Calculated properties

Crystal & Case & Functional & Remark & Result \\
\hline
β-silicon carbide & zinc atom occupying a silicon lattice site, in the q = -2 charge state & r²SCAN + T-matrix & not checked against measurements; the defect's scattering is probably a little low; a weak resonance can come from the cell's size & resonance frequency for phonon scattering 5.3 THz \\
pristine Mo(110) & surface Mo atom (bonded to 10 Mo, and to O of the adsorbate; 0.1 Å above the adsorbate-free surface's top heavy atom; one of 4 alike) beside reacted Si(nPr)(OMe)3 (split into C5H13O2Si (on Mo) and CH3O (on Mo)), coverage 0.65 × 10¹⁴ cm⁻² & r²SCAN ΔSCF on r²SCAN+rVV10 geometries & its lab check passed, but had no case like this; other products may be lower & Mo 3d5/2 core-electron binding energy (CEBE) from E$_{F}$ on a scale anchored to one measured line 227.79 eV; Mo 3d5/2 binding energy shift relative to the substrate peak -0.11 eV; Mo 3d5/2 initial-state shift vs. the substrate line 0.05 eV; final-state term of ΔE$_{B}$(Mo 3d5/2) relative to the substrate peak -0.16 eV \\
CHCCHC on the (111) surface of rhodium & - & rev-vdW-DF2 & - & nearest surface Rh distance from adsorbate C 1.95 Å; longest carbon-carbon bond length in the adsorbate 1.44 Å; C–H bond length in the adsorbate 1.09 Å \\
the Σ29 (423)[11-2] symmetric tilt grain boundary in fcc Cu & - & PBEsol & the same calculation in r2SCAN missed its lab check & γ$_{GB}$ 1.019 J/m² \\
the gas-phase dissociative ionization e⁻ + GeCl(OH) → Ge(OH) + Cl⁺ + 2 e⁻ & - & CCSD(T)//ωB97X-D3(BJ) & not checked against measurements & 0 K thermochemical limit for the reaction 17.15 eV \\
α-cristobalite SiO2(101) with 4.9 single silanols per nm² & band of the N-N stretch of NH2 bonded to Hf and N (mixed with the wag of NH2 bonded to Hf and N; one mode per cell) at the reacting site after the step O-HfCl3* + N2H4 → O-HfCl2(NHNH2)* + HCl (earlier: HfCl4 binds at O-H and loses Cl as HCl), 1.6 nm² cell & r²SCAN+rVV10 & the product may have lower forms & average bond length for the stretching mode 1.446 Å; longitudinal Cartesian force constant between the bonded atoms 19.5 eV/Å²; band composition (share of the assigned motion) 50 % \\
the gas-phase dissociative electron attachment e⁻ + Si(NHSiMe3) → Si + NHSiMe3⁻ & - & ωB97M-V//ωB97X-D3(BJ) & not checked against measurements & 0 K thermochemical limit for the reaction 2.84 eV \\
bond scission of adsorbed CHCOH that gives CCOH* and H* on ruthenium (10$\bar{1}$5) & - & r²SCAN+rVV10//rev-vdW-DF2 & not checked against measurements & surface reaction energy ΔE, each adsorbate in its own cell -0.53 eV \\
Pt_2/α-Al$_{2}$O$_{3}$(0001) (clean surface) & most favorable adsorption geometry found, cluster unreacted with the surface & rev-vdW-DF2 & the same calculation in r2SCAN+rVV10 missed its lab check; the flat form isn't level & cluster binding energy per atom vs. separated adatoms on the surface (positive = bound) 0.90 eV; E_(N−1) + E$_{1}$ − E$_{N}$ (adsorbed clusters and isolated adatom) 1.81 eV; ΔE per atom relative to bulk metal 2.57 eV \\
a-InGaZnO (In:Ga:Zn = 5:1:3) & O atom (of a hydroxyl; neighbours Zn at 2.03 Å (which has 4 O), In at 2.36 Å (6 O), In at 2.39 Å (6 O); H at 0.969 Å; 0.97 Å from the defect) at interstitial H (charge +1; as a hydroxyl; nearest metals Zn at 2.4 Å, In at 2.7 Å, Ga at 2.8 Å, In at 2.8 Å and Zn at 3.0 Å), 1 eV smearing, energy calibration from the experimental ZnO peak position & r²SCAN with a full core hole & not checked against measurements; a learned potential made the glass & O K-edge absorption cross section at the 1st of 2 peaks 1.27 Mb; absolute height of the 2nd of 2 peaks in the oxygen K-edge absorption spectrum 0.84 Mb \\
beta-silicon nitride & silicon monovacancy, charge -3, spin 1/2, about Cs symmetry, nucleus: N with 2 Si at 1.65 to 1.66 Å, with the most spin & HSE06 & - & ¹⁴N A-tensor eigenvalue of smallest magnitude -8.38 MHz; ¹⁴N HFC principal value A$_{ii}$ (second largest in magnitude) -9.74 MHz; ¹⁴N HFC tensor principal value of greatest magnitude 99.3 MHz; core-polarization correction to the ¹⁴N Fermi-contact hyperfine coupling -36.0 MHz \\
3C-SiC (F-43m) at a substitutional N doping level of 7.6×10²⁰/cm³ (1.56% of Si sites) & ordered array of charge-neutral dopants, undoped r2SCAN cell parameters, dopant point group 3m & r²SCAN & not checked against measurements & direction-averaged linear strain of the lattice at zero stress -0.133 %; fractional lattice constant change divided by dopant number density -1.76 Å3; calculated bandgap shift caused solely by the dopants' lattice strain -0.003 eV \\
interstitial H near the interface of SiO$_{2}$ on the polar faces of 4H-SiC & 1.2 Å into the amorphous SiO2 from interface 1, the Si face, (0001), of 4H-SiC against SiO2, bonded to 1 C at charge +2, bonded to 1 Si at charge -1 & TASK & one site in one model; one charge is only metastable; includes a wider rearrangement of the stack; the same calculation in HSE06 missed its lab check & thermodynamic transition level ε(+2/+1) relative to the 4H-SiC valence band maximum -0.56 eV \\
amorphous indium zinc oxide with an atomic In:Zn ratio of 1:5 & O atom (bonded to 1 In and 3 Zn; 2.81 Å from the defect) (the lower in coupling of 2 such) at an O vacancy holding one H (charge -1; as H on metal; the missing O was bonded to 1 In and 3 Zn; nearest metals Zn at 1.8 Å, Zn at 2.2 Å, In at 2.3 Å, Zn at 2.5 Å and Zn at 3.1 Å) & LAK on r²SCAN geometries & such values missed their lab check; a learned potential made the glass; it may ionize in a larger cell; metals trap two of the electrons, and in HSE06 such forms are almost never as stable as charge +1; the sign means little, as η is near 1 & C_Q(¹⁷O) -3.05 MHz \\
the gas-phase dissociation NHMe⁺ (rearranged) → CH2=NH⁺ + H & parent molecule: methylaminyl radical & ωB97M-V//ωB97X-D3(BJ) & not checked against measurements & 0 K dissociation energy 5.19 eV \\
two-layer vdW heterostructure stacked AbA CbC with MoSe$_{2}$ beneath MoSSe (Se-Mo-S from the bottom) & site order bottom to top, uppercase = anion, coherently strained layers & rev-vdW-DF2 & not checked against measurements & E$_{v}$ vs. top-surface vacuum level -6.086 eV; CB edge position vs. top vacuum level -4.838 eV \\